Computed values

decomposition of CO* into C* and O* over Rh(111) with a pre-existing adlayer of 9.9 CO/nm², slab cell with a surface area of 1.01 nm² by r2SCAN+rVV10//rev-vdW-DF2 (remark: not checked against measurements; the slab's lower magnetic state isn't used) => reaction energy E_rxn, non-interacting separate adsorbates 1.56 eV